First-principles data

We ran r²SCAN+rVV10 on the reaction Hf(MeCp)2Me(OMe) → C14H19HfO* + H* (by C-H scission; Hf(MeCp)2Me(OMe) = methoxo(methyl)bis(methylcyclopentadienyl)hafnium) at a full inhibitor layer of aniline (bound by aniline → C6H6N* + ½ H2; 1.9 per nm²) on clean (0001) facet of Ru (1.57 nm² surface unit cell) and found that its r‡(C–H) for the reacting atoms is 1.49 Å, its r‡(H–Ru) for the reacting atoms is 1.64 Å and its r‡(C–Ru) for the reacting atoms is 2.11 Å.